Simulation summary

compound  symmetry  case  method  result
IrCuAl  Imma  on the lattice of CoCuAl  HISS  theoretical band gap Eg 0.00 eV
OsHBr2Cl4  C2/m  -2% biaxial strain in the (100) plane  r²SCAN+D3(BJ)  largest single-site spin moment (m_max) 1.993 μ_B; strain energy 2.547 meV per atom; average in-plane normal stress (+ tensile, − compressive) -0.765 GPa
Na3TaF8  C2/c  at 4 GPa  SCAN  theoretical lowest direct band-gap energy E_dir 5.612 eV
LaLuO3  P3m1  -0.75% uniaxial strain along [11-20]  DFT-PBEsol  average lateral strain 0.383 %
La2CuO4  Cmce  -1% biaxial strain in the (001) plane  DFT-r2SCAN  theoretical band gap Eg 0.00 eV
Hf6PtSn  P3  -  SOGGA11  D(E) averaged from about 0.4 eV below to about 0.4 eV above EF 0.809 states/eV per atom
HfZr2S3Se3  Cm  -  r²SCAN+D3(BJ)  formation energy from the elements -1.72 eV/atom
WMo3Se3Te5  P3m1  -1.5% biaxial strain in the (0001) plane  rev-vdW-DF2  a-axis length 3.396 Å; unit-cell edge length c 27.58 Å; ρ 8.120 g/cm^3; average nearest-neighbor distance 2.634 Å; minimum first-shell coordination distance d_min of W 2.716 Å; longest W–X distance (X = first-shell neighbor) 2.718 Å